DFT results

Calculations on the gas-phase reaction AsF → As + F with PBE0-D3(BJ) yield a As-F distance to the leaving ligand in the reactant of 1.740 Å, a total Wiberg-Mayer bond order to the leaving ligand of 0.84, a relaxed force constant of the bond that breaks of 423 N/m, a Bader charge on the leaving ligand in the reactant of -0.68 e and an electronic dissociation energy to unrelaxed fragments of 406 kJ/mol.